crystal & symmetry & case & method & remark & density of states within about 0.4 eV of the Fermi level [states/eV per atom] \\
\hline
La2Au4InGa3 & P-4m2 & - & mBEEF & - & 0.493 \\
MgScNb2N4 & P2/m, #10 & O_N center (next to 2 Mg, 3 Nb and 1 Sc), sublattice concentration 1/16 & r²SCAN & doubtful: the cells may differ in a second way, such as a distortion that only some of them made, so their differences needn't come from the stated change & 0.211 \\